Calculated properties

With PBEsol, we obtain for AlNbO4 (space group P2/c) (-2% (100) biaxial strain) a static k value of 21.4. In experiments on unstrained AlNbO4 (C2/m), the static permittivity is 12 (ceramic, at microwave frequency).
With PBEsol, we obtain for LaCuAl5 (space group P4/mmm) a calculated band gap of 0.00 eV.
With rVV10, we obtain for InSbS3 (space group Cmc21) (uniaxial strain ε = -2.4% along [010]) a wavenumber of the lowest-lying optical phonon at the Brillouin zone centre (negative if imaginary) of 21.34 1/cm.
With r2SCAN, we obtain for AuInTe2 (space group P1) (-0.8% (001) biaxial strain) a volume per atom of 32.3 Å³/atom.